LaAl₄ in I4/mmm | r2SCAN | ε′(633 nm): -2.9 | imaginary part of the relative permittivity at 633 nm: 26